Calculated properties

We ran HSE06 on a neutral Zr vacancy (17-fold site) in Zr5CSb3 (P63/mcm) (36-atom cell) and found that its electronic DOS in a window of about ±0.4 eV centered on the Fermi energy is 0.378 states/eV per atom. We ran PBEsol on a monoclinic Hf2 N3 Zr2(001) slab (C2/m) (10.8 Å thin film) and found that its surface formation energy is 2.2 J/m².